{"compound": "MoOCl4* → MoOCl3* + Cl* on Mo(110) precovered with 8.0 Cl/nm²", "system": "cell cross-section 1.12 nm^2", "method": "harmonic transition-state theory on rev-vdW-DF2", "remark": "this method missed its lab check on clean surfaces' barriers; the layer rearranges into a higher form than its reference, and a lower one may exist; only an estimate, as no saddle converged", "log10 of the backward rate constant in s⁻¹ (300 °C, per site at unit coverages)": 10.1}
{"compound": "splitting of the B–O bond of BF2-OSi(OH)3 (a molecular model of borosilicate glass) on reaction with HF in water", "system": "3 additional explicit water molecules, 1 M etchant, associative mechanism", "method": "DLPNO-CCSD(T)/CBS//B3LYP-D4 plus ωB97M-V/SMD solvation", "remark": "this method missed its lab check", "Gibbs energy of the product complex relative to the separated reactants (25 °C) [kJ/mol]": -40.0}
{"compound": "amorphous In-Zn oxide (In:Zn = 5:1)", "system": "In atom (bonded to 6 O; 3.86 Å from the defect) at an O vacancy (charge +2; the missing O was bonded to 3 In; nearest metals In at 2.2 Å, In at 2.4 Å, In at 2.7 Å, Zn at 2.9 Å and In at 3.4 Å)", "method": "HSE06 on r2SCAN geometries", "remark": "such values missed their lab check, which had only other elements; a learned potential made the glass", "quadrupole coupling C_Q of ¹¹⁵In [MHz]": 205}
{"compound": "Ga dangling bond with N_3 back-bonding and an added S, near the SiO2/GaN interface on the polar faces", "system": "0.7 Å from the SiO2/Ga-face GaN(0001) interface (interface 1), on the GaN side", "method": "TASK", "remark": "one site in one model; a lower structure may be missing; the passivant also bonds to other atoms; the same calculation in HSE06 missed its lab check", "transition level above valence band of GaN (+1/-1) [eV]": 1.22}
{"compound": "amorphous InGaZnO4 with 6.9 OH per nm²", "system": "band of the bend of OH bonded to Al and In (the higher in wavenumber of 2 such; one mode per cell) at the reacting site before the step O-AlCl2* + H2O → O-AlCl(OH)* + HCl (earlier: AlCl3 monomer binds at O-H and loses Cl as HCl), 1.2 nm² cell", "method": "r2SCAN+rVV10", "remark": "such values missed their lab check in r2SCAN+rVV10; one small patch, and a learned potential made the glass", "harmonic wavenumber [cm-1]": 1212, "harmonic wavenumber with D in place of H [cm-1]": 878}
{"compound": "Si(100) 2×1 with both atoms of every dimer bearing one F", "system": "etch step (*Ge)2(*SiF)SiF + F(g) → Si-F-Si, with the radical bridging the two atoms whose bond has parted (F• breaking the Si-Si dimer bond; Ge in place of two of the site's Si neighbours), 1.18 nm^2 surface supercell", "method": "r2SCAN+rVV10", "remark": "not checked against measurements; its electronic state is in doubt", "reaction energy (from the separated reactants to the product) [eV]": -3.81}
{"compound": "(0001)-oriented α-Al2O3 with a hydroxylated surface (15.3 bridging OH sites/nm²)", "system": "band of the Al-O stretch of OH bonded to two Al and Ru (one mode per cell) at the reacting site after the step Ru(chd)(CO)3 → Ru(chd)(CO)2* + CO (chd = 1,3-cyclohexadiene), supercell cross-section 1.4 nm²", "method": "rev-vdW-DF2", "remark": "such values missed their lab check in r2SCAN+rVV10; the product may have lower forms; less sure, as it couples to atoms that were held", "harmonic wavenumber [cm-1]": 566}
{"compound": "adsorbate-free rutile-type GeO2(110)", "system": "ordered monolayer of the phosphonic acid C18H39O3P (R-PO(OH)2 → RPO3H* + H*, R = octadecyl, H* on a surface anion)", "method": "r2SCAN+rVV10 on rev-vdW-DF2 geometries", "remark": "this kind of calculation missed its lab check; sensitive to the slab's thickness; at one density or more, not every molecule is bonded to the surface; at one density or more, protons moved, so the layer isn't quite the equation's product", "packing density with the lowest energy per molecule (out of 2.8, 3.74 and 4.2) [molecules/nm²]": 2.80}
{"compound": "2H-AlN", "system": "Ti dopant on an Al site, M_tot = 0 μ_B at q = +1, M_tot = 1 μ_B at q = 0", "method": "HSE", "transition level above valence band (+1/0) [eV]": 3.55, "transition level below conduction band (+1/0) [eV]": 2.04}
{"compound": "substitutional W on the Al sublattice at the Σ7 (321)/[-111] STGB in CsCl-type RuAl", "system": "A = 1.00 nm² per solute", "method": "r²SCAN", "remark": "not checked against measurements", "segregation energy from a substitutional site in bulk RuAl (negative if bound) (most stable site) [eV]": 0.19}
{"compound": "4H-SiC", "system": "F dopant on a C site neighboring a Sc dopant on a Si site, 4H polytype, charge +1, spin 1/2, on the hexagonal site of C and the quasi-cubic site of Si, about Cs symmetry, nucleus: F with 2 Si at 1.88 to 1.89 Å and 1 Sc at 2.12 Å, part of the defect, 2.66 Å from the atom with the most spin", "method": "PBEsol on HSE06 geometries", "net spin on the atom (in its Voronoi cell) [electrons]": 0.102}
{"compound": "HfZrO4", "space_group": "Pc, monoclinic", "system": "W dopant on a Hf site neighboring an O monovacancy, polar orthorhombic phase, Hf and Zr in alternate (001) planes, charge +2, on the O site with 2 Hf at 2.13 to 2.25 Å and 2 Zr at 2.13 to 2.26 Å, atom: Hf with 6 O at 2.01 to 2.22 Å, 2.4 Å from the defect", "method": "r2SCAN ΔSCF", "remark": "such values missed their lab check, which had only other elements; the ground state's spin is unsure; the frozen core may make Hf's shifts 10 to 20% too large", "core-level Hf 4f binding-energy shift (relative to the perfect crystal) [eV]": -0.05, "initial-state part of the Hf 4f shift (relative to the perfect crystal) [eV]": 0.03, "final-state (screening) part of the Hf 4f shift (relative to the perfect crystal) [eV]": -0.08}